Simulation summary

Hg3Zn2Se5 (Cm), Bi substituting for Hg (site 2 of 3), 1 in 9 | r2SCAN | doped-site bond distance d_avg, averaged over the 4 nearest neighbours: 2.866 Å | change in cell volume per atom: -2.394 %